Simulation summary

Ba2P2Zn (space group No. 72), (010) slab
functional: DFT (r2SCAN)
E_surf: 0.5 J m-2